crystal	symmetry	system	theory	remark	result
Ru2Al3	I4/mmm	Cd substituting for Ru, 1 in 10	HSE	-	density of states within about 0.4 eV of the Fermi level 0.176 states/eV per atom
rhombohedral In₆Al₇	R3̄m, no. 166	neutral vacant aluminum site (VAl) (12-fold site), supercell of 26 atoms	r²SCAN	-	density of states within about 0.4 eV of the Fermi level 0.389 states/eV per atom
TiMo2RuN4	P-3m1	C substituting for N (next to 3 Mo and 3 Ti), 1 in 16	r²SCAN	doubtful: the cells may differ in a second way, such as a distortion that only some of them made, so their differences needn't come from the stated change	density of states within about 0.4 eV of the Fermi level 0.588 states/eV per atom
ZnGeH6	R-3	Li substituting for Zn, 1 in 4	SCAN	-	density of states within about 0.4 eV of the Fermi level 0.107 states/eV per atom
monoclinic RhAgP₂O₈	C2/m, no. 12	neutral vacant phosphorus site (VP), supercell of 36 atoms	r²SCAN	-	density of states within about 0.4 eV of the Fermi level 0.258 states/eV per atom; spin polarisation near the Fermi level 16.07 %; net spin moment of the cell 3.089 μB; largest spin moment on one atom 0.707 μB
orthorhombic Ag₂In₃Bi	Fmm2, no. 42	-	r²SCAN	-	density of states within about 0.4 eV of the Fermi level 0.399 states/eV per atom
orthorhombic Sr₂MgRh₄As₃	C222, no. 21	substitutional tin on the arsenic site (SnAs) (4-fold site), on 1 of 9 sublattice sites	GGA-PBEsol	-	density of states within about 0.4 eV of the Fermi level 0.469 states/eV per atom
WMoGeSi3	P4/mmm	neutral Si vacancy (next to 1 Mo, 5 Si and 4 W), 48-atom cell	r²SCAN	-	density of states within about 0.4 eV of the Fermi level 0.249 states/eV per atom
NbFePd14	P4/mmm	neutral Pd vacancy (site 3 of 5), 32-atom cell	r2SCAN+rVV10	-	density of states within about 0.4 eV of the Fermi level 0.921 states/eV per atom; spin polarisation near the Fermi level -14.57 %; largest spin moment on one atom 3.600 μB
orthorhombic V₅Cr	Cmmm, no. 65	substitutional manganese on the vanadium site (Mn_V) (site 2 of 3), 20% Mn doping	SCAN	-	density of states within about 0.4 eV of the Fermi level 0.912 states/eV per atom
trigonal TaWMo₃N₅	P3m1, no. 156	neutral vacant tantalum site (VTa), supercell of 40 atoms	OFR2	-	density of states within about 0.4 eV of the Fermi level 0.473 states/eV per atom
Hf2TaS3Se3	-	sheet	r²SCAN	-	density of states within about 0.4 eV of the Fermi level 0.406 states/eV per atom